Bi3AmS6 (space group P21/m) was studied in r²SCAN+rVV10, where its net moment equals 0.60 μB per atom.
Within r²SCAN+U, Ba2Cr7O14 (space group R-3m) is found to have a net moment of 0.78 μB per atom.